{"compound": "Rh9 W2 Zn1", "space_group": "P4/mmm", "system": "In_Zn, 1 out of 4", "method": "r2SCAN+D3(BJ)-ATM", "density of states within about 0.4 eV of the Fermi energy [states/eV per atom]": 0.691}
{"compound": "Pd8Cu3", "space_group": "C2/m", "system": "(001) surface, 9.4 Å film", "method": "DFT-HSE06", "electron work function [eV]": 4.7}
{"compound": "Ga4TeSe2S", "space_group": "P3m1", "system": "As substituting for S, 1 in 4", "method": "r2SCAN+D3(BJ)", "remark": "doubtful", "net spin magnetic moment per cell [μB]": 0.399, "maximum spin magnetic moment on a single atom [μB]": 0.048}
{"compound": "Na3 P1 S4", "space_group": "Pmn21", "method": "r2SCANh", "optical transition energy (median) [eV]": 8.579}
{"compound": "BaThP2O8", "space_group": "C2/c", "system": "neutral Th-on-Ba antisite, 48-atom cell", "method": "CAM-B3LYP", "computed max. energy gap near E_F [eV]": 6.218, "computed HOMO-LUMO energy gap ΔE_HL [eV]": 4.340, "net spin magnetic moment per cell [μB]": 2, "maximum spin magnetic moment on a single atom [μB]": 1.191}
{"compound": "Al4 Fe3 Mn4 Ti4 V1", "space_group": "P-43m", "method": "MS2", "net magnetic moment μ [μB/atom]": 0.7}
{"compound": "Al1 Cu2 Hf1", "space_group": "P63/mmc", "system": "neutral Va_Cu, periodic cell with 32 atoms", "method": "HSE12s", "density of states within about 0.4 eV of the Fermi energy [states/eV per atom]": 0.332}
{"compound": "Bi1 Ca2 Sb1", "space_group": "R3m", "system": "(11-20) face, 9.8 Å thick", "method": "DFT-PBEsol", "computed E_gap [eV]": 0.0}
{"compound": "AgInSn", "space_group": "P2/m", "method": "DFT-PBEsol", "density of states within about 0.4 eV of the Fermi energy [states/eV per atom]": 0.369}
{"compound": "Fe2 Pt1 Ta1", "space_group": "I-4m2", "method": "DFT-HSE06", "remark": "doubtful: it includes the strain energy of another functional's geometry", "enthalpy of formation [eV/atom]": -0.3}
{"compound": "Mo1 Nb2 Se8 W1", "space_group": "P-6m2", "method": "HSE06+D3(BJ)", "density of states within about 0.4 eV of the Fermi energy [states/eV per atom]": 0.324}
{"compound": "Ge1 Te1", "space_group": "P21", "method": "MACE-MPA-0+D3(BJ) (machine-learned potential)", "remark": "doubtful: this method may have relaxed the cell to another structure than the given one", "compression modulus [GPa]": 26, "expt.": "Ge1 Te1 (R3m): bulk modulus 49.9 GPa"}
{"compound": "Hg1 Mg7 S2 Te6", "space_group": "Pm", "method": "r2SCAN0", "remark": "doubtful: it includes the strain energy of another functional's geometry", "enthalpy of mixing ΔH_mix from the R3m end members Mg4STe3 and Hg4STe3 [meV/atom]": -11.18}
{"compound": "Ag2 C1 O3", "space_group": "P21/m", "system": "Ga_Ag, 1 out of 12", "method": "DFT-r2SCAN", "substitution energy [eV]": -1.1}
{"compound": "Cd4 Mg1 S5", "space_group": "I-4m2", "system": "neutral Va_S (site 2 of 3), 30-atom supercell, elemental reference states", "method": "DFT-PBEsol", "E_f [eV]": 2.8}
{"compound": "Hf3 Sb1", "space_group": "I-4", "system": "(110) face, 15.7 Å thick", "method": "DFT-PBEsol", "surface energy γ [J/m²]": 1.6}
{"compound": "zinc-blende BN", "system": "C_N, 1 out of 27", "method": "DFT-r2SCAN", "unit-cell parameter a [angstrom]": 3.620, "mean dopant-site bond length (CN = 4) [angstrom]": 1.577, "atomic volume change ΔΩ/Ω_0 [%]": 0.589}
{"compound": "Ba3Sc2Cu2O5S2", "space_group": "I4/mmm", "system": "Pd substituting for Cu, 1 in 4", "method": "DFT-PBEsol", "remark": "doubtful: the moment doesn't fit the electron count, so bands are partly filled on this k-mesh", "net spin magnetic moment per cell [μB]": 0.732, "maximum spin magnetic moment on a single atom [μB]": 0.188}
{"compound": "PtAu4Ag4", "space_group": "I4/mmm", "system": "(001) surface, 8.2 Å film", "method": "DFT-r2SCAN", "surface energy γ [J/m²]": 1.1}
{"compound": "Au1 In4 Ni1", "space_group": "P4/mmm", "system": "(101) face, 11.0 Å thick", "method": "HSE12", "electron work function [eV]": 4.0}
{"compound": "Ca2 Pd3 Sc1", "space_group": "P4/mmm", "system": "(110) face, 9.5 Å thick", "method": "DFT-r2SCAN", "density of states within about 0.2 eV of the Fermi energy [states/eV per atom]": 0.429}
{"compound": "H4 K2 Mg1", "space_group": "I4/mmm", "system": "(001) face, 6.7 Å thick", "method": "BEEF-vdW", "electron affinity χ [eV]": 1.5}
{"compound": "Cu2AsCl", "space_group": "P3m1", "system": "(11-20) surface, 5.0 Å film", "method": "BLYP", "remark": "doubtful: it includes the strain energy of another functional's geometry", "surface energy γ [J/m²]": 0.0}
{"compound": "La1 Nb1 O4", "space_group": "P2/c", "system": "(010) face, 17.0 Å thick", "method": "HSEsol+SOC", "ionization energy [eV]": 7.9}
{"compound": "Mg1 O3 Ti1", "space_group": "P-1", "method": "DFT-PBEsol", "lowest zone-centre optic mode frequency (negative when imaginary) [cm⁻¹]": 138.1}
{"compound": "Mg4 S7 Se1 Zn4", "space_group": "Pm", "system": "neutral Va_Zn (site 3 of 4), 32-atom supercell, elemental reference states", "method": "DFT-HSE06", "E_f [eV]": 4.9}
{"compound": "α-OsP4", "space_group": "P21/c", "method": "DFT-PBEsol", "volume per atom [Å³/atom]": 15}
{"compound": "Fe4Pt2Pd3", "space_group": "C2/m", "system": "(100) surface, 16.0 Å film", "method": "DFT-r2SCAN", "density of states within about 0.2 eV of the Fermi energy [states/eV per atom]": 0.654, "maximum spin magnetic moment on a single atom [μB]": 3.407}
{"compound": "Si3 Ti1 W1 Zr3", "space_group": "P-6c2", "system": "Sc_Ti, 1 out of 4", "method": "mBEEF", "density of states within about 0.4 eV of the Fermi energy [states/eV per atom]": 0.565}
{"compound": "Mg1 O4 V2", "space_group": "I41/amd", "system": "Ag_Mg, 1 out of 4", "method": "vdW-DF2", "remark": "not the ground state", "density of states within about 0.4 eV of the Fermi energy [states/eV per atom]": 0.591, "DOS spin polarization near E_F [%]": 95.44, "net spin magnetic moment per cell [μB]": 14.98, "maximum spin magnetic moment on a single atom [μB]": 1.759}
{"compound": "Sr2PbO4-type Cd2SnO4", "system": "H_O (4-fold site), 1 out of 16", "method": "DFT-HSE06", "substitution energy [eV]": 4.3}
{"compound": "Rh1 Ru3 Si4 Y2", "space_group": "P-4m2", "system": "neutral Rh_Ru (site 3 of 3), periodic cell with 30 atoms", "method": "DFT-HSE06", "density of states within about 0.4 eV of the Fermi energy [states/eV per atom]": 0.314}